Si(100)-(2×1), with one H on each dimer atom, etch step (*O)(*Si)(*SiH)SiF + HF(g) → (*O)(*SiH)SiF2 + *SiH (HF breaking the Si-Si back bond; O inserted in one of its back bonds), 1.18 nm² cell by transition-state theory on r2SCAN+rVV10 (remark: this method missed its lab check on barriers) -> log10 of the rate of crossing the barrier in s⁻¹ (from the gas at 1 Torr, per free site, 25 °C) -16.2, log10 of the rate of crossing the barrier in s⁻¹ (from the gas at 1 Torr, per free site, 250 °C) -7.9, log10 of the rate of crossing the barrier in s⁻¹ (from the gas at 1 Torr, per free site, 600 °C) -3.4, log10 of the rate constant of crossing the barrier in s⁻¹ (from the adsorbed state, 25 °C) -12.8, log10 of the rate constant of crossing the barrier in s⁻¹ (from the adsorbed state, 250 °C) -1.9, log10 of the rate constant of crossing the barrier in s⁻¹ (from the adsorbed state, 600 °C) 3.8
α-cristobalite SiO2(101) surface with a single-silanol density of 4.9 nm⁻², reaction O-SiCl3* + NH3 → O-SiCl2(NH2)* + HCl (co-reactant's ligand exchange; following O-H* + SiCl4 → O-SiCl3* + HCl; the grafted Si is bonded to one O of the surface), periodic surface cell, 1.63 nm² by transition-state theory on HSE06-D3(BJ)//r2SCAN+rVV10 (remark: r2SCAN+rVV10 missed its lab check on barriers; the products lie above the transition state) -> log10 of the rate of crossing the barrier in s⁻¹ (from the gas at 1 Torr, per free site, 100 °C) 3.4, log10 of the rate of crossing the barrier in s⁻¹ (from the gas at 1 Torr, per free site, 200 °C) 3.3, log10 of the rate of crossing the barrier in s⁻¹ (from the gas at 1 Torr, per free site, 300 °C) 3.2, log10 of the rate of crossing the barrier in s⁻¹ (from the gas at 1 Torr, per free site, 400 °C) 3.2, log10 of the rate constant of crossing the barrier in s⁻¹ (from the adsorbed state, 100 °C) 4.9, log10 of the rate constant of crossing the barrier in s⁻¹ (from the adsorbed state, 200 °C) 6.7
clean Si(001)-2×1, reaction Ge2H6(g) → Ge2H5* + H* (dissociative adsorption; Ge2H5 goes to the Ge atom and H to the Si atom) at the two atoms of one dimer (bare Si and bare Ge), 2.36 nm² cell by transition-state theory on rev-vdW-DF2//r2SCAN+rVV10 (remark: r2SCAN+rVV10 missed its lab check on barriers; a barrierless path may exist) -> log10 of the rate of crossing the barrier in s⁻¹ (from the gas at 1 Torr, per free site, 400 °C) 3.0, log10 of the rate of crossing the barrier in s⁻¹ (from the gas at 1 Torr, per free site, 600 °C) 2.7, log10 of the rate of crossing the barrier in s⁻¹ (from the gas at 1 Torr, per free site, 800 °C) 2.5, log10 of the rate of crossing the barrier in s⁻¹ (from the gas at 1 Torr, per free site, 1000 °C) 2.5, log10 of the rate constant of crossing the barrier in s⁻¹ (from the adsorbed state, 400 °C) 9.2, log10 of the rate constant of crossing the barrier in s⁻¹ (from the adsorbed state, 600 °C) 9.9
(2×1) Ge(100) with one hydrogen atom chemisorbed on each atom of the surface dimers, etch step (*Ge)2(*GeH)GeH + NH3(g) → (*Ge)2GeH(NH2) + *GeH2 (NH3 breaking the Ge-Ge dimer bond), supercell cross-section 1.28 nm² by transition-state theory on HSE06-D3(BJ)//r2SCAN+rVV10 (remark: r2SCAN+rVV10 missed its lab check on barriers) -> log10 of the rate of crossing the barrier in s⁻¹ (from the gas at 1 Torr, per free site, 25 °C) -12.1, log10 of the rate of crossing the barrier in s⁻¹ (from the gas at 1 Torr, per free site, 250 °C) -5.4, log10 of the rate of crossing the barrier in s⁻¹ (from the gas at 1 Torr, per free site, 600 °C) -1.8, log10 of the rate constant of crossing the barrier in s⁻¹ (from the adsorbed state, 25 °C) -6.1, log10 of the rate constant of crossing the barrier in s⁻¹ (from the adsorbed state, 250 °C) 1.5
(000-1) surface of 4H-SiC with H adsorbed on the remaining sites, reaction H(g) + CH3* → CH4(g) (abstraction by a radical) at a surface C atom, H* on a neighboring C, 0.98 nm² periodic cell by transition-state theory on RPBE//r2SCAN+rVV10 (remark: r2SCAN+rVV10 missed its lab check on barriers) -> log10 of the rate of crossing the barrier in s⁻¹ (from the gas at 1 Torr, per free site, 1100 °C) 1.7, log10 of the rate of crossing the barrier in s⁻¹ (from the gas at 1 Torr, per free site, 1350 °C) 2.3, log10 of the rate of crossing the barrier in s⁻¹ (from the gas at 1 Torr, per free site, 1600 °C) 2.8